First-principles data

At the PBEsol level, SnOS (space group P2<sub>1</sub>3) shows a calculated band gap E<sub>g</sub> of 0.20 eV. At the AM05 level, the (111) facet of bcc W (4.6 Å film) (remark: doubtful) shows a work function φ of 3.95 eV. As measured, the (111) surface of W (Im-3m) has a work function of 4.3 eV (single crystal, (111) face, thermionic emission). At the PBE level, the (100) facet of NbCr<sub>3</sub>C<sub>4</sub> (space group C2/m) (4.8 Å film) shows a magnetization M of 0.42 Bohr magnetons per atom. At the PBE level, the (11-20) surface of HfNbN2 (space group P-6m2) (9.1 Å film) shows a work function φ of 3.99 eV. According to MACE-MPA-0+D3(BJ) (machine-learned potential), ordered Al<sub>1.5</sub>Ga<sub>0.5</sub>O<sub>3</sub> (space group Pm) has an energy of mixing ΔE<sub>mix</sub> (reference states: Al<sub>2</sub>O<sub>3</sub> and Ga<sub>2</sub>O<sub>3</sub>, both in space group R3m) of -23.16 meV atom⁻¹. According to PBEsol, a neutral missing N atom (v<sub>N</sub>) (next to 4 In) in In<sub>3</sub>GaN<sub>3</sub>As (space group P3m1) (32-atom cell, from the pure elements) has a formation energy E<sub>f</sub> of 0.37 eV. According to r²SCAN, MnS (space group Fm-3m) has a N(E) within ~0.4 eV of E<sub>F</sub> of 0.125 states/eV per atom, a spin polarization around the Fermi energy of 16.99 % and a maximum local spin moment of 4.459 μ_B. Measurements on MnS (α, Fm-3m) find an ordered moment of 5 μB (for Mn, low temperature, neutron diffraction). At the PBE+D3(BJ) level, a neutral missing Bi atom (v<sub>Bi</sub>) in BiSbTe<sub>3</sub> (space group R3m) (35-atom cell) (remark: doubtful) shows a net μ<sub>spin</sub> per cell of 0.098 μ_B and a maximum local spin moment of 0.008 μ_B. At the MACE-MPA-0 (machine-learned potential) level, a neutral Mo-on-Hf antisite (Mo<sub>Hf</sub>) in ordered Hf<sub>0.5</sub>Zr<sub>0.5</sub>Mo<sub>2</sub> (space group F-43m) (24-atom cell, from the pure elements) shows a formation energy E<sub>f</sub> of 1.68 eV. According to GFN1-xTB (tight binding), NbWS<sub>2</sub>Se<sub>2</sub> (space group P-6m2) has a bulk modulus K of 50 GPa. At the PBEsol level, the (001) facet of tetragonal scheelite BiVO<sub>4</sub> (5.8 Å film) shows an IP of 7.27 eV. At the SevenNet-l3i5 (machine-learned potential) level, Mn<sub>2</sub>Fe<sub>4</sub>CoNi (space group P4mm) (remark: doubtful: it relaxed to a cell whose proportions differ from the given one's by over 8%) shows a volume per atom of 11.2 Å³ per atom. At the PBEsol level, the (010) facet of ordered CuCl<sub>0.5</sub>Br<sub>0.5</sub> (space group Pmc2<sub>1</sub>) (6.6 Å film) shows a calculated minimum direct band gap of 1.345 eV. At the LAK level, TiRuO<sub>3</sub> (space group R3c) shows a conduction-band effective mass of 1.43 m₀. At the r²SCAN+rVV10 level, the (010) surface of In2GaSb3 (space group Imm2) (20.3 Å film) shows an IP of 4.63 eV. At the r²SCAN level, the (10-10) surface of KAgBr2 (space group P-3m1) (3.7 Å film) shows a surface energy per unit area of 0.18 J m-2. According to vdW-DF-cx, the (11-20) facet of Be<sub>3</sub>ZnS<sub>2</sub>Te<sub>2</sub> (space group R3m) (9.6 Å film) has a calculated minimum direct band gap of 2.250 eV. According to PBEsol, a neutral missing N atom (v<sub>N</sub>) (next to 4 Al and 2 Ga) in ordered Al<sub>0.75</sub>Ga<sub>0.25</sub>N (space group Pm-3m) (32-atom cell, from the pure elements) has a formation energy E<sub>f</sub> of 4.73 eV. According to WC, the (110) surface of VNbO4 (space group I41md) (7.0 Å film) has a magnetization M of 0.33 Bohr magnetons per atom. According to LDA, Mo substituting for Cr in CrFeAl2 (space group P4/mmm) (1 in 8) has a substitution energy E<sub>sub</sub> of -0.07 eV. At the PBE level, the (001) surface of Ni3Al4 (space group C2/m) (4.6 Å film) shows an average distance from each atom to its closest neighbor of 2.375 angstrom, a film thickness t from the outermost nuclear positions of 2.980 angstrom and a shortest interatomic distance d<sub>min</sub> of 2.362 angstrom. According to r²SCAN, a neutral W-on-Si antisite (W<sub>Si</sub>) (site 1 of 2) in WSiC<sub>2</sub> (space group P3m1) (32-atom cell) has a N(E) within ~0.4 eV of E<sub>F</sub> of 0.313 states/eV per atom. According to PBEsol, a neutral missing Cl atom (v<sub>Cl</sub>) in Pd<sub>3</sub>In<sub>2</sub>PCl (space group R3m) (28-atom cell, from the pure elements) has a formation energy E<sub>f</sub> of 1.73 eV. At the PET-OMat-S+D3(BJ) (machine-learned potential) level, a neutral Se vacancy in HfSSe (space group P3m1) (27-atom cell, from the pure elements) shows a formation energy E<sub>f</sub> of 3.12 eV. At the PBEsol level, Au3In (space group Pmmn) shows a ΔH<sub>f</sub> of -0.14 eV atom⁻¹. According to rSCAN, In<sub>9</sub>Al<sub>2</sub>GaN<sub>12</sub> (space group P31m) (remark: doubtful: it includes the strain energy of another functional's geometry) has an energy of mixing ΔE<sub>mix</sub> (reference states: In<sub>3</sub>AlN<sub>4</sub> and In<sub>3</sub>GaN<sub>4</sub>, both in space group P3m1) of -1.158 meV atom⁻¹. According to r²SCAN, Sn substituting for Sb in a sheet of MnSb2F12 (16.7% Sn) has a calculated largest energy gap near the Fermi level of 2.991 eV and a calculated energy separation between the highest filled and lowest empty states of 0.068 eV. According to PBE, a neutral O interstitial in O'3-NaNiO2 (space group C2/m) (36-atom cell) has a net μ<sub>spin</sub> per cell of 9 μ_B and a maximum local spin moment of 0.930 μ_B. At the r²SCAN level, Ge<sub>2</sub>Sb<sub>2</sub>SeTe<sub>4</sub> (space group Cm) shows a ΔH<sub>f</sub> of -0.06 eV atom⁻¹. At the PET-OMat-S+D3(BJ) (machine-learned potential) level, As substituting for Se (site 1 of 3) in In4Se3S (space group P3m1) (1 in 12) shows a substitution energy E<sub>sub</sub> of 1.45 eV. According to PBEsol, the (111) surface of Zr3Cd (space group Pm-3m) (7.6 Å film) has a N(E) within ~0.2 eV of E<sub>F</sub> of 1.512 states/eV per atom. At the PBE level, the (110) facet of HfSiO<sub>4</sub> (space group F-43m) (11.7 Å film) shows a surface energy per unit area of 1.50 J m-2.